Computed values

| crystal | symmetry | system | functional | remark | specific surface energy [J/m2] |
|---|---|---|---|---|---|
| Cd₂Th(112̄0) | #191 | 12.5 Å film | DFT-HSE06 | doubtful: it includes the strain energy of another functional's geometry | 1.0 |